According to DFT-r2SCAN, cleavage fracture on (310) planes in RuAl in Pm-3m, #221 (separated between two adjacent mixed Ru–Al layers, originally 0.94 Å apart) (remark: r2SCAN probably overstates the clean faces' magnetism) has a largest atomic magnetic moment (at a rigid opening of 3.6 Å) of 1.08 μB and a largest atomic magnetic moment (rigidly separated, far apart) of 1.06 μB.
According to ωB97M(2) with measured sublimation enthalpies, the reaction Ru(C2H5)Cp(CO)2(g) + 16/3 O3(g) → Ru(s) + 9 CO2(g) + 5 H2(g) (remark: the same calculation in ωB97M-V missed its lab check) has a reaction enthalpy at 298 K of -43.37 eV.
At the HSE06-D3(BJ)//r²SCAN+rVV10 with a ωB97M-V cluster correction level, the etch step (*O)3Si(NH2) + HF(g) + NH3(g) → (*O)2SiF(NH2) + *OH + NH3(g) (HF breaking the Si-O back bond, with NH3 as the proton's relay) on α-cristobalite SiO2(101) with 4.9 NH2 per nm² (1.63 nm² slab model) (remark: not checked against measurements; the surface is metastable, as it has a lower form) shows a co-adsorption energy of both molecules before reaction (negative if bound) of -1.15 eV, a reaction energy (from the separated reactants to the separated products) of 0.12 eV and a reaction energy (from the separated reactants to the adsorbed products, before desorption) of -0.23 eV.
According to r²SCAN+rVV10, restructured a-Al2O3 with F after adsorption of 5.4 HF molecules per nm² (A = 1.11 nm² per surface cell) (remark: a rebuilt layer, which a real surface needn't reach; one patch of a glass that a learned potential made) has a number of broken back bonds in the cell of 7.
According to LAK on r²SCAN geometries, an In atom (bonded to 5 O; 3.93 Å from the defect) at interstitial H (charge +1; as a hydroxyl; nearest metals Ga at 2.3 Å, Zn at 2.4 Å, Zn at 2.6 Å, In at 2.8 Å and In at 2.8 Å) in InGaZnO4 in the amorphous phase (remark: such values missed their lab check, which had only other elements; a learned potential made the glass; includes a lasting rearrangement of the glass) has a quadrupole coupling C_Q of ¹¹⁵In of 318 MHz.
According to DFT-r2SCAN, In-doped, O-deficient tetragonal ZrO2 (P42/nmc) with In on 6.25% of cation sites and compensating vacancies on 1.56% of O sites (in-plane lattice fixed to the polar phase's (001) plane at 0% biaxial strain, most stable orientation of this phase, one Zr30In2O63 special quasirandom structure) (remark: the same calculation in r2SCAN+rVV10 missed its lab check) has a mean static permittivity (at fixed strain) of 56.2, a static permittivity normal to the film (at fixed strain, with its fourfold axis in the film's plane) of 78.7, a lowest principal static permittivity (at fixed strain) of 18.7, a middle principal static permittivity (at fixed strain) of 68.4 and a highest principal static permittivity (at fixed strain) of 81.5.
According to optB88-vdW//rev-vdW-DF2, Cl transfer from ScCp2Cl* to AlI2* to form ScCp2* and AlClI2* on Al/Sc-terminated Al3Sc(111) (remark: the same calculation in rev-vdW-DF2 missed its lab check) has an activation barrier from the separately adsorbed reactants of 0.36 eV.
According to rev-vdW-DF2, CH2CH2OH on Ir(111) with 11.6 preadsorbed F atoms per nm² (lateral cell area: 1.03 nm²) has a net Bader charge on the adsorbate of 0.28 e, a work function change on adsorption of -1.02 eV and a highest harmonic wavenumber of the adsorbate of 3200 cm-1.